Calculated properties

| compound | system | theory | remark | segregation energy from a substitutional site in bulk Cu (negative if bound) (most stable site) [eV] |
|---|---|---|---|---|
| grain-boundary Ti in fcc Cu (Σ9 asymmetric tilt, planes (111)/($\bar{1}$$\bar{1}$5), axis [1$\bar{1}$0]) | Γ = 1/1.00 atoms/nm² | r2SCAN | this method missed its lab check | -0.33 |